| compound | space group | system | method | remark | result |
|---|---|---|---|---|---|
| bare, unpassivated (110) RuAl | - | C atom (bonded to 3 H and Pt, and to Ru of the surface) of intact adsorbed Pt(MeCp)Me3, coverage 1.00 per nm² | r2SCAN ΔSCF on r2SCAN+rVV10 geometries | not checked against measurements; partly dissociated, with a bond stretched by over 18%; at best metastable, as a reacted form is lower | C 1s BE shift (adsorbate-free surface WF added, ref. C bonded to 3 H and Pt in MeCpPtMe3 gas) -0.90 eV; final-state (screening) part of the C 1s shift (relative to C bonded to 3 H and Pt in gaseous Pt(MeCp)Me3, after adding the adsorbate-free surface's work function) -2.75 eV |
| near-interface V_S, amorphous Al2O3 on 1L MoS2 | - | 1.5 Å into the monolayer MoS2 from interface 1, at a site bonded to 3 Mo, Fermi level at the VBM of monolayer MoS2, against orthorhombic S8 | HISS | one site in one model; a broken-symmetry spin state; not checked against measurements | ΔHf (q = -1) 4.32 eV |
| a-SiCN:H with 21 at.% H (modeled as Si46N32C26H28) | - | reaction Si-N + HCl → Si-Cl + H-N of one molecule with one Si-N bond, at one 1.73 Å bond picked as typical, with the attacked Si bonded to 2 N and 2 C, and the leaving N to 3 Si at angles of 121° and 122° to the bond | r2SCAN+rVV10 | the glass is a bond-switching model; this glass's gap and easiest reactions may be those of defects; the attacked bond doesn't fully break | ZPE(TS) − ZPE(free gas) − ZPE(empty glass) -0.01 eV; reaction-energy zero-point correction ΔZPE (free gas and pristine glass as reference) 0.15 eV |
| InGaZnO4 quenched into the amorphous state at 270 K ps⁻¹ | - | Zn atom (bonded to 4 O; 3.12 Å from the defect) at interstitial H (charge -1; as a hydroxyl; nearest metals In at 2.4 Å, In at 2.6 Å, Zn at 2.6 Å, Zn at 2.8 Å and Ga at 2.9 Å) | r2SCAN | not checked against measurements; a learned potential made the glass; it may ionize in a larger cell; metals trap two of the electrons, and in HSE06 such forms are almost never as stable as charge +1; includes a lasting rearrangement of the glass; without the cell's charged background, about 0.2 eV higher per unit of positive charge; with the core hole its sign may differ | initial-state zinc 1s core-electron binding energy minus its mean value in the film without defects -0.02 eV; initial-state ΔBE(Zn 1s) vs. the same atom without the defect 0.05 eV |
| gaseous MnCp(CO)(OH2) | - | name: aqua(carbonyl)(cyclopentadienyl)manganese | binary-encounter-Bethe (BEB) theory on Hartree-Fock orbitals with an ωB97M-V threshold | not checked against measurements; a ground state's spin is unsure | maximum total ionisation cross section by electron impact 19.0 Å²; E(σ_max) for electron-impact ionization 81 eV |
| AlInSeTe2 monolayer (α-In2Se3 type, Te-Al-Se-In-Te bottom to top) | - | the polar form is the one with its fourfold metal below, in a form that is polar, but stacked as AbBaC, on its own relaxed lattice | r2SCAN | not checked against measurements | ΔE relative to the polar phase 9.88 meV per 5-atom cell |
| wurtzite gallium nitride | P63mc, no. 186 | Fe replacing Ga adjacent to Ge replacing Ga, charge 0, spin 2, about C1 symmetry, nucleus: Ga with 4 N at 1.94 to 1.95 Å, 3.22 Å from the atom with the most spin | HSE06 | - | N↑ − N↓ in the atom's Voronoi cell 0.006 electrons; spin-up minus spin-down s occupation in the atom's PAW sphere 0.001 electrons; net p-electron spin within the atom's projector augmented-wave sphere 0.001 electrons; Nd↑ − Nd↓ in the atom's PAW sphere 0.002 electrons |
| CHCHN adsorbed on the Al-terminated NiAl(100) surface | - | - | rev-vdW-DF2 | this method missed its lab check | ΔE_form with CH4, NH3 and H2 gases as the energy reference 0.96 eV |
| F-doped Mo(110)/bilayer graphene coincidence interface | - | one solute atom per 1.12 nm², matched at 16:22 surface cells, rotated by 6.2°, graphene strained by -0.1% and -2.6% | r2SCAN+rVV10 | not checked against measurements; an idealized interface, with no sites tried inside the graphene | segregation energy at the preferred site with respect to the substitutional position in bulk Mo (negative = exothermic) -3.97 eV |
| bare TiN(100) | - | ordered monolayer of the alcohol C8H18O (R-OH → RO* + ½ H2, R = octyl), 3.74 molecules per nm², 1 per cell | optB88-vdW on rev-vdW-DF2 geometries | this kind of calculation missed its lab check; such changes were mostly too negative; noisy by about 0.05 eV | overlayer-induced change in work function ΔW 0.05 eV |
| amorphous In-Zn oxide (In:Zn = 1:5) | - | Zn atom (bonded to 4 O at 1.91 to 2.05 Å) (the higher in coupling of 2 such), defect-free, quenched sample 4 | r2SCAN with semicore states | such values missed their lab check; a learned potential made the glass | ⁶⁷Zn C_Q 23.6 MHz |
| amorphous In-Ga-Zn oxide (In:Ga:Zn = 1:2:1) | - | O atom (neighbours Ga at 1.89 Å (which has 4 O), Ga at 1.94 Å (5 O), Ga at 1.95 Å (4 O); 3.29 Å from the defect) at an O vacancy (charge +2; the missing O was bonded to 1 In and 2 Ga; nearest metals Ga at 2.1 Å, Ga at 2.3 Å, In at 3.2 Å, In at 3.4 Å and Ga at 3.5 Å) | HSE06 ΔSCF on r2SCAN geometries | not checked against measurements; a learned potential made the glass; the structure isn't a minimum in HSE06; includes a lasting rearrangement of the glass; without the cell's charged background, about 0.2 eV higher per unit of positive charge | O 1s BE shift vs. mean O BE of the defect-free film 0.89 eV |